Formula & Space group & experiment & Theory & Remark & Result \\
\hline
Al3BP4 & P-4m2 & - & PET-OMAD-S (machine-learned potential) & - & Voigt–Reuss–Hill shear modulus 51.09 GPa; Hill-averaged Young's modulus 130.2 GPa; elastic modulus C$_{11}$ 167.7 GPa; elastic modulus C$_{12}$ 40.79 GPa; elastic modulus C$_{13}$ 71.48 GPa; elastic modulus C$_{33}$ 166.8 GPa \\
triclinic AgCuIn$_2$Se$_2$S$_2$ & P1 & - & PBEsol & - & Voigt–Reuss–Hill shear modulus 19.39 GPa; Hill-averaged Young's modulus 52.75 GPa; highest Γ-point phonon frequency of the simulation cell 302.3 cm⁻¹; AgCuIn$_2$Se$_4$–AgCuIn$_2$S$_4$ mixing energy (I$\bar{4}$ endmembers as reference) 1.299 meV atom⁻¹; VRH Poisson's ratio 0.360; v$_L$ (polycrystal) 4.049 km/s \\
cubic intermetallic Zr$_6$CuGa & Pm$\bar{3}$ & - & SevenNet-l3i5 (machine-learned potential) & - & Voigt–Reuss–Hill shear modulus 24.65 GPa; Hill-averaged Young's modulus 67.97 GPa; elastic modulus C$_{11}$ 149.6 GPa; elastic modulus C$_{12}$ 65.13 GPa; elastic modulus C$_{44}$ 16.92 GPa; VRH Poisson's ratio 0.379 \\
tetragonal NiAl$_4$Ge (nickel aluminum germanide) & P4/mmm & - & PET-OMat-S (machine-learned potential) & - & Voigt–Reuss–Hill shear modulus 35.20 GPa; Hill-averaged Young's modulus 92.67 GPa; elastic modulus C$_{11}$ 145.1 GPa; elastic modulus C$_{12}$ 54.32 GPa; elastic modulus C$_{13}$ 55.48 GPa; elastic modulus C$_{33}$ 136.4 GPa \\
Mg2CoZn2In & C2/m & - & PET-OMat-S (machine-learned potential) & - & Voigt–Reuss–Hill shear modulus 40.10 GPa; Hill-averaged Young's modulus 102.0 GPa; VRH Poisson's ratio 0.272; v$_L$ (polycrystal) 4.732 km/s; S-wave velocity of the polycrystalline material 2.649 km/s; Debye temperature from elastic constants 340.7 K \\
monoclinic Cd$_3$HgZn$_2$Te$_3$Se$_3$ & Cm & - & PET-OMat-S (machine-learned potential) & - & Voigt–Reuss–Hill shear modulus 16.59 GPa; Hill-averaged Young's modulus 43.84 GPa; highest Γ-point phonon frequency of the simulation cell 192.9 cm⁻¹; Cd$_3$HgZn$_2$Te$_6$–Cd$_3$HgZn$_2$Se$_6$ mixing energy (Cm endmembers as reference) 8.589 meV atom⁻¹; VRH Poisson's ratio 0.322; v$_L$ (polycrystal) 3.305 km/s \\
MgCoNi2C & P4/mmm & - & PET-OMat-S (machine-learned potential) & - & Voigt–Reuss–Hill shear modulus 78.91 GPa; Hill-averaged Young's modulus 206.8 GPa; elastic modulus C$_{11}$ 324.2 GPa; elastic modulus C$_{12}$ 108.7 GPa; elastic modulus C$_{13}$ 99.64 GPa; elastic modulus C$_{33}$ 374.8 GPa \\
tetragonal Cu$_2$CdTiS$_4$ (copper cadmium titanium sulfide) & I$\bar{4}$2m & - & AM05 & - & Voigt–Reuss–Hill shear modulus 17.59 GPa; Hill-averaged Young's modulus 49.05 GPa; elastic modulus C$_{11}$ 97.09 GPa; elastic modulus C$_{12}$ 71.61 GPa; elastic modulus C$_{13}$ 67.80 GPa \\
monoclinic W$_2$GeSi$_3$ & C2 & - & MACE-MPA-0 (machine-learned potential) & - & Voigt–Reuss–Hill shear modulus 149.6 GPa; Hill-averaged Young's modulus 383.1 GPa; VRH Poisson's ratio 0.281; v$_L$ (polycrystal) 6.830 km/s; S-wave velocity of the polycrystalline material 3.772 km/s; Debye temperature from elastic constants 521.6 K \\
LuTlSe2 & R-3m & - & PBEsol & - & Voigt–Reuss–Hill shear modulus 27.66 GPa; Hill-averaged Young's modulus 69.32 GPa; elastic modulus C$_{11}$ 82.59 GPa; elastic modulus C$_{12}$ 22.64 GPa; elastic modulus C$_{13}$ 31.67 GPa \\
VTaMoRu & P4mm & - & SevenNet-l3i5 (machine-learned potential) & - & Voigt–Reuss–Hill shear modulus 57.64 GPa; Hill-averaged Young's modulus 161.0 GPa; elastic modulus C$_{11}$ 325.0 GPa; elastic modulus C$_{12}$ 239.3 GPa; elastic modulus C$_{13}$ 215.7 GPa; elastic modulus C$_{33}$ 343.0 GPa \\
face-centered cubic Ru & - & Ru (P63/mmc): shear modulus 172.7 GPa; Ru (hcp, P63/mmc): Young's modulus 432 GPa & PET-OMAD-S (machine-learned potential) & - & Voigt–Reuss–Hill shear modulus 204.7 GPa; Hill-averaged Young's modulus 508.0 GPa; elastic modulus C$_{11}$ 545.4 GPa; elastic modulus C$_{12}$ 217.6 GPa; elastic modulus C$_{44}$ 237.5 GPa; highest Γ-point phonon frequency of the simulation cell 156.2 cm⁻¹ \\
Ga4Al2P3As3 & P-4m2 & - & PET-OMat-S (machine-learned potential) & - & Voigt–Reuss–Hill shear modulus 43.13 GPa; Hill-averaged Young's modulus 107.0 GPa; elastic modulus C$_{11}$ 133.7 GPa; elastic modulus C$_{12}$ 24.08 GPa; elastic modulus C$_{13}$ 48.78 GPa; elastic modulus C$_{33}$ 108.8 GPa \\
rhombohedral SrSc$_2$HfO$_6$ (strontium scandium hafnium oxide) & R3 & - & PBEsol & - & Voigt–Reuss–Hill shear modulus 69.40 GPa; Hill-averaged Young's modulus 180.8 GPa; elastic modulus C$_{11}$ 281.9 GPa; elastic modulus C$_{12}$ 133.6 GPa; elastic modulus C$_{13}$ 90.92 GPa \\
tetragonal intermetallic MnCo$_5$Pd$_2$ & I4/mmm & - & MACE-MPA-0 (machine-learned potential) & - & Voigt–Reuss–Hill shear modulus 84.76 GPa; Hill-averaged Young's modulus 217.0 GPa; elastic modulus C$_{11}$ 289.6 GPa; elastic modulus C$_{12}$ 74.78 GPa; elastic modulus C$_{13}$ 129.0 GPa; elastic modulus C$_{33}$ 235.7 GPa \\
Hf3ZrN4 & Pmmm & - & MACE-MPA-0 (machine-learned potential) & - & Voigt–Reuss–Hill shear modulus 127.7 GPa; Hill-averaged Young's modulus 331.2 GPa; VRH Poisson's ratio 0.297; v$_L$ (polycrystal) 6.066 km/s; S-wave velocity of the polycrystalline material 3.261 km/s; Debye temperature from elastic constants 476.1 K \\
monoclinic Ge$_4$SSe$_2$Te & C2/m & - & PET-OMAD-S (machine-learned potential) & - & Voigt–Reuss–Hill shear modulus 32.78 GPa; Hill-averaged Young's modulus 83.61 GPa; VRH Poisson's ratio 0.275; v$_L$ (polycrystal) 4.283 km/s; S-wave velocity of the polycrystalline material 2.385 km/s; Debye temperature from elastic constants 282.6 K \\
LiTlMoF6 & P312 & - & PET-OMat-S (machine-learned potential) & - & Voigt–Reuss–Hill shear modulus 7.84 GPa; Hill-averaged Young's modulus 21.35 GPa; elastic modulus C$_{11}$ 36.43 GPa; elastic modulus C$_{12}$ 25.11 GPa; elastic modulus C$_{13}$ 16.72 GPa; elastic modulus C$_{33}$ 40.87 GPa \\
orthorhombic intermetallic Mg$_2$In & Immm & - & PET-OMat-S (machine-learned potential) & - & Voigt–Reuss–Hill shear modulus 15.51 GPa; Hill-averaged Young's modulus 41.12 GPa; VRH Poisson's ratio 0.326; v$_L$ (polycrystal) 3.919 km/s; S-wave velocity of the polycrystalline material 1.992 km/s; Debye temperature from elastic constants 233.2 K \\
tetragonal B$_2$NP & P$\bar{4}$m2 & - & PET-OMat-S (machine-learned potential) & - & Voigt–Reuss–Hill shear modulus 195.3 GPa; Hill-averaged Young's modulus 454.6 GPa; elastic modulus C$_{11}$ 475.3 GPa; elastic modulus C$_{12}$ 63.51 GPa; elastic modulus C$_{13}$ 117.1 GPa; elastic modulus C$_{33}$ 484.2 GPa \\
tetragonal intermetallic CdAgCu & I4mm & - & PET-OMAD-S (machine-learned potential) & doubtful: it relaxed to a cell whose proportions differ from the given one's by over 8% & Voigt–Reuss–Hill shear modulus 22.44 GPa; Hill-averaged Young's modulus 62.81 GPa; elastic modulus C$_{11}$ 120.8 GPa; elastic modulus C$_{12}$ 92.24 GPa; elastic modulus C$_{13}$ 103.0 GPa; elastic modulus C$_{33}$ 104.5 GPa \\
monoclinic Ca$_2$AlGaO$_5$ (calcium aluminum gallium oxide) & Cm & - & PBEsol & - & Voigt–Reuss–Hill shear modulus 64.21 GPa; Hill-averaged Young's modulus 166.4 GPa; highest Γ-point phonon frequency of the simulation cell 783.3 cm⁻¹; Ca$_2$Al$_2$O$_5$–Ca$_2$Ga$_2$O$_5$ mixing energy (Fmmm endmembers as reference) 1.213 meV atom⁻¹; VRH Poisson's ratio 0.296; v$_L$ (polycrystal) 7.399 km/s \\
KNaTeCl6 & P312 & - & PBEsol & - & Voigt–Reuss–Hill shear modulus 4.31 GPa; Hill-averaged Young's modulus 11.43 GPa; elastic modulus C$_{11}$ 20.43 GPa; elastic modulus C$_{12}$ 11.75 GPa; elastic modulus C$_{13}$ 7.84 GPa; elastic modulus C$_{33}$ 11.03 GPa \\
tetragonal Cd$_5$STe$_4$ & I$\bar{4}$m2 & - & PET-OMAD-S (machine-learned potential) & - & Voigt–Reuss–Hill shear modulus 14.84 GPa; Hill-averaged Young's modulus 39.96 GPa; elastic modulus C$_{11}$ 68.13 GPa; elastic modulus C$_{12}$ 25.29 GPa; elastic modulus C$_{13}$ 37.22 GPa; elastic modulus C$_{33}$ 54.95 GPa \\
Ag2AlBTe2Se2 & C2 & - & PET-OMAD-S (machine-learned potential) & - & Voigt–Reuss–Hill shear modulus 12.47 GPa; Hill-averaged Young's modulus 34.93 GPa; highest Γ-point phonon frequency of the simulation cell 520.1 cm⁻¹; Ag$_2$AlBSe$_4$–Ag$_2$AlBTe$_4$ mixing energy (I$\bar{4}$ endmembers as reference) 12.90 meV atom⁻¹; VRH Poisson's ratio 0.401; v$_L$ (polycrystal) 3.614 km/s \\
monoclinic Ag$_3$In$_2$GaO$_6$ (silver indium gallium oxide) & C2/m & - & PBEsol & - & Voigt–Reuss–Hill shear modulus 37.12 GPa; Hill-averaged Young's modulus 101.9 GPa; highest Γ-point phonon frequency of the simulation cell 618.5 cm⁻¹; AgInO$_2$–AgGaO$_2$ mixing energy (R$\bar{3}$m endmembers as reference) 11.91 meV atom⁻¹; VRH Poisson's ratio 0.372; v$_L$ (polycrystal) 5.005 km/s \\
rhombohedral Al$_3$GaSb$_3$P & R3m & - & PET-OMat-S (machine-learned potential) & - & Voigt–Reuss–Hill shear modulus 30.93 GPa; Hill-averaged Young's modulus 77.83 GPa; highest Γ-point phonon frequency of the simulation cell 354.7 cm⁻¹; Ga$_4$Sb$_3$P–Al$_4$Sb$_3$P mixing energy (P$\bar{4}$3m endmembers as reference) 0.763 meV atom⁻¹; VRH Poisson's ratio 0.258; empirical-model Hv 4.670 GPa \\
rhombohedral intermetallic V$_3$Mo$_2$ & R$\bar{3}$m & - & PET-OMat-S (machine-learned potential) & - & Voigt–Reuss–Hill shear modulus 46.12 GPa; Hill-averaged Young's modulus 128.8 GPa; elastic modulus C$_{11}$ 264.9 GPa; elastic modulus C$_{12}$ 170.3 GPa; elastic modulus C$_{13}$ 185.6 GPa; elastic modulus C$_{33}$ 244.6 GPa \\
monoclinic AgGaSe$_2$O$_8$ & C2/m & - & PET-MAD-S 1.6 (machine-learned potential) & - & Voigt–Reuss–Hill shear modulus 28.25 GPa; Hill-averaged Young's modulus 71.65 GPa; VRH Poisson's ratio 0.268; v$_L$ (polycrystal) 4.308 km/s; S-wave velocity of the polycrystalline material 2.424 km/s; Debye temperature from elastic constants 338.5 K \\
In6GaAlSb8 & R3m & - & PBEsol & - & Voigt–Reuss–Hill shear modulus 22.01 GPa; Hill-averaged Young's modulus 56.69 GPa; elastic modulus C$_{11}$ 77.29 GPa; elastic modulus C$_{12}$ 30.26 GPa; elastic modulus C$_{13}$ 25.44 GPa; elastic modulus C$_{33}$ 84.13 GPa \\
tetragonal intermetallic SrZnSn$_3$ & I4mm & - & PET-OMAD-S (machine-learned potential) & - & Voigt–Reuss–Hill shear modulus 3.10 GPa; Hill-averaged Young's modulus 9.10 GPa; VRH Poisson's ratio 0.467; v$_L$ (polycrystal) 2.829 km/s; S-wave velocity of the polycrystalline material 0.703 km/s; Debye temperature from elastic constants 79.71 K \\
tetragonal MgIn$_2$Te$_4$ (magnesium indium telluride) & P$\bar{4}$2m & - & PET-OMat-S (machine-learned potential) & - & Voigt–Reuss–Hill shear modulus 11.21 GPa; Hill-averaged Young's modulus 28.66 GPa; elastic modulus C$_{11}$ 32.50 GPa; elastic modulus C$_{12}$ 20.74 GPa; elastic modulus C$_{13}$ 15.86 GPa; elastic modulus C$_{33}$ 26.80 GPa \\